Computed values

r2SCAN+rVV10 with HSE06 band edges gives As on Bi's site in BiSbTe3 (P2/m) (an ordered alloy) (remark: this method missed its lab check) a sole stable charge state of 0.00 e.
HSE gives Cd on Pb's site in galena (PbS) (Fm-3m) (remark: this method missed its lab check) a sole stable charge state of 0.00 e.
HSE predicts that a gallium-for-aluminum substitution in Al2SbAs (No. 115) (alloy with an ordered atomic arrangement) has a sole stable charge state of 0.00 e.
r2SCAN with HSE06 band edges predicts that a gadolinium-for-aluminum substitution in InAl3As4 (No. 215) (alloy with an ordered atomic arrangement) has a sole stable charge state of 0.00 e.
HSE predicts that interstitial Pd in rhombohedral Sb2Te3 (R-3m) (remark: a lower state may be missing; a further charge may be stable; this method missed its lab check) has a sole stable charge state of 0.00 e.